| Compound | Space group | Case | Method | Remark | Result | observed |
|---|---|---|---|---|---|---|
| Cu<sub>5</sub>Ni<sub>2</sub>Co<sub>3</sub> | P3m1 | palladium replacing copper (site 2 of 5), 20% Pd | LDA | - | density of states within about 0.4 eV of the Fermi level 0.831 states/eV per atom; spin polarisation near the Fermi level -47.79 %; net spin moment of the cell 5.919 μB; largest spin moment on one atom 1.637 μB | - |
| AlPd<sub>4</sub>Ca<sub>2</sub>Ge<sub>3</sub> | P-4m2 | neutral palladium self-interstitial, 30-atom cell | HSE12 | - | density of states within about 0.4 eV of the Fermi level 0.350 states/eV per atom | - |
| MnMgRb<sub>2</sub>F<sub>6</sub> | P4/mmm | - | mBEEF | not the ground state | volume 15 Å³ per atom | - |
| GaLa<sub>5</sub>Se<sub>4</sub> | I4/m | - | GGA-PBEsol | - | density of states within about 0.2 eV of the Fermi level 0.487 states/eV per atom; shear modulus (Hill average) 35.66 GPa; Young's modulus (Hill average) 91.48 GPa; elastic constant C11 151.6 GPa; elastic constant C12 39.20 GPa; elastic constant C13 18.40 GPa | - |
| AlH3 | Cmcm | neutral H vacancy (site 2 of 4), 72-atom cell, Al-rich | PBEsol+D3(BJ) | doubtful: it includes the strain energy of another functional's geometry | formation energy 1.4 eV | - |
| ordered BiSeCl<sub>0.5</sub>I<sub>0.5</sub> | P3m1 | - | mTASK | - | calculated widest gap near the Fermi level 2.022 eV; calculated gap between filled and empty levels 2.022 eV | - |
| Hf3Sn2S7Se3 | P3m1 | Sb substituting for Se (site 3 of 3), 1 in 9 | SevenNet-l3i5 (machine-learned potential) | doubtful: it includes the strain energy of another functional's geometry | substitution energy 1.1 eV | - |
| ordered Mg<sub>0.5</sub>Zn<sub>0.5</sub>SiP<sub>2</sub> | I-4 | indium replacing zinc, 1 in 5 | optB88-vdW | - | calculated widest gap near the Fermi level 1.386 eV; calculated gap between filled and empty levels 0.000 eV | - |
| wolframite-type magnesium wolframate | P2/c | titanium replacing tungsten, 1 in 8 | r²SCAN+D3(BJ) | doubtful: it includes the strain energy of another functional's geometry | substitution energy 2.2 eV | - |
| delafossite copper aluminum dioxide | R-3m | iron replacing aluminum, 1 in 16 | r²SCAN | - | lattice constant a 2.857 Å; lattice constant c 16.95 Å; mean distance from the doped site to its 6 nearest neighbours 2.007 Å; change in volume per atom 0.900 % | - |
| ordered Ge<sub>0.2</sub>Si<sub>0.8</sub> | I4<sub>1</sub>/a | phosphorus replacing germanium, 1 in 8 | GFN1-xTB (tight binding) | - | calculated widest gap near the Fermi level 0.501 eV; calculated gap between filled and empty levels 0.000 eV | Ge0.2Si0.8 (alloy, amorphous): optical gap 1.62 eV (film, hydrogenated (a-Si1-xGex:H), glow discharge) |
| In<sub>2</sub>ZnPdIr<sub>2</sub>Ti<sub>2</sub>Hf | Amm2 | - | WC | doubtful: it includes the strain energy of another functional's geometry | formation energy -0.6 eV per atom | - |